DFT results

HSE predicts that Si at the N position in wurtzite BN has a (0/-1) acceptor level above the valence band of 2.78 eV and a (0/-1) acceptor level below the conduction band of 3.75 eV.